r²SCAN+rVV10 gives Ga₃Fe₇ in C2/m an electronic density of states near the Fermi level (within about 0.2 eV) of 0.436 states/eV per atom, a spin polarization around the Fermi energy of -19.51 % and a largest atomic spin magnetic moment of 2.666 Bohr magnetons. mBEEF predicts that the (10-10) surface of SrPt2CuSi2 in P-3m1 (14.4 Å film) has an electronic density of states near the Fermi level (within about 0.2 eV) of 0.433 states/eV per atom.